Compound; Space group; Case; Functional; Remark; Result
SrCaAgN; Cmcm; -; SevenNet-l3i5 (machine-learned potential); -; lowest zone-center optical phonon frequency (negative if imaginary) 46.72 1/cm
Mn₁₃Co₂; C2/m; -; PET-OMat-S (machine-learned potential); -; lowest zone-center optical phonon frequency (negative if imaginary) 121.3 1/cm
Au₃Cu₂; R3̄m; -; PBEsol; -; lowest zone-center optical phonon frequency (negative if imaginary) 41.05 1/cm
SnPb₂STe₂; Imm2; -; PET-MAD-S 1.6 (machine-learned potential); -; lowest zone-center optical phonon frequency (negative if imaginary) -78.05 1/cm
TaWMo₂Co₁₂; P6̄m2; -; EAM (force field); -; lowest zone-center optical phonon frequency (negative if imaginary) -54.14 1/cm
Au₅Al; Pmmn; -; PBEsol; -; lowest zone-center optical phonon frequency (negative if imaginary) 40.03 1/cm
Nb₂AuAl₃; R3̄m; -; HSE06; -; lowest zone-center optical phonon frequency (negative if imaginary) 98.71 1/cm
MgHg₆Se₅Te₂; R3m; -; PET-OMat-S (machine-learned potential); -; lowest zone-center optical phonon frequency (negative if imaginary) 14.25 1/cm
Zr₂Nb₃CrN₆; P3m1; -; MACE-MPA-0 (machine-learned potential); -; lowest zone-center optical phonon frequency (negative if imaginary) 75.74 1/cm
Y₄PdO₇; C2/m; -; SevenNet-0 (machine-learned potential); -; lowest zone-center optical phonon frequency (negative if imaginary) -26.81 1/cm
Rb₂In₂PbSn; P4mm; -; MACE-MPA-0 (machine-learned potential); -; lowest zone-center optical phonon frequency (negative if imaginary) 41.35 1/cm
Pb₄CdTe₅; C2/m; -; MACE-MPA-0 (machine-learned potential); -; lowest zone-center optical phonon frequency (negative if imaginary) 31.59 1/cm
KGaOS; Pmm2; -; SevenNet-0 (machine-learned potential); -; lowest zone-center optical phonon frequency (negative if imaginary) 60.17 1/cm
Nb₃Cr₃C₂N₄; P3m1; -; MACE-MPA-0 (machine-learned potential); -; lowest zone-center optical phonon frequency (negative if imaginary) -82.26 1/cm
C₁₀H₆N₄O₄; Fmmm; under 1 GPa pressure; r²SCAN+D3(BJ); -; lowest zone-center optical phonon frequency (negative if imaginary) 89.28 1/cm
LiScHf₂O₆; R3; -; SevenNet-0+D3(BJ) (machine-learned potential); -; lowest zone-center optical phonon frequency (negative if imaginary) 138.2 1/cm
ordered FeAl₁.₅Ga₀.₅; Fd3̄m; -; PBEsol; -; lowest zone-center optical phonon frequency (negative if imaginary) 121.2 1/cm
KLi2IrH6; P-3m1; -; PBEsol; -; "lowest zone-center optical phonon frequency (negative if imaginary) -338.5 1/cm; mean clamped-ion dielectric constant 3.087; long-wavelength refractive index n_∞ averaged over polarisation directions 1.757; n_e − n_o -0.174"
C₅H₁₂Cl₂N₄OZn; P1̄; -; PET-OMat-S+D3(BJ) (machine-learned potential); -; lowest zone-center optical phonon frequency (negative if imaginary) 45.12 1/cm
BaMoBiO₆; P312; -; PET-OMat-S (machine-learned potential); -; lowest zone-center optical phonon frequency (negative if imaginary) 54.35 1/cm
WTi₂Mo₂C₅; R3m; -; PET-OMat-S (machine-learned potential); -; lowest zone-center optical phonon frequency (negative if imaginary) -36.00 1/cm
YPb₃; Pm3̄m; -; PBEsol; -; lowest zone-center optical phonon frequency (negative if imaginary) 67.81 1/cm
CoNi₄; R3̄m; -; EAM (force field); -; lowest zone-center optical phonon frequency (negative if imaginary) 30.97 1/cm
Bi₂FeScO₆; P4/mmm; -; MACE-MPA-0 (machine-learned potential); -; lowest zone-center optical phonon frequency (negative if imaginary) -287.1 1/cm
LaAuPb; P6₃mc; shear strain of +1.5% between the [11̄00] and [0001] directions; PBEsol; -; lowest zone-center optical phonon frequency (negative if imaginary) 55.31 1/cm
Ni₃CuO; Pm3̄m; -; BEEF-vdW; -; lowest zone-center optical phonon frequency (negative if imaginary) 139.5 1/cm
WAg₃; Pm3̄m; -; SevenNet-0 (machine-learned potential); -; lowest zone-center optical phonon frequency (negative if imaginary) 97.04 1/cm
Mn₂Ni₃Au₃; Pmmm; -; r²SCAN; -; lowest zone-center optical phonon frequency (negative if imaginary) 76.82 1/cm
Sc2FeAl4Sn2; I4/mmm; -; PBEsol; -; lowest zone-center optical phonon frequency (negative if imaginary) 64.68 1/cm
MgCu2Ga; I-4m2; -; MACE-MPA-0 (machine-learned potential); -; lowest zone-center optical phonon frequency (negative if imaginary) 112.7 1/cm
MnNi₅Ag₆; Immm; -; SevenNet-0 (machine-learned potential); -; lowest zone-center optical phonon frequency (negative if imaginary) 50.27 1/cm
VZnCd₂Pb₃; C2/m; -; PBEsol; not the ground state; lowest zone-center optical phonon frequency (negative if imaginary) -34.06 1/cm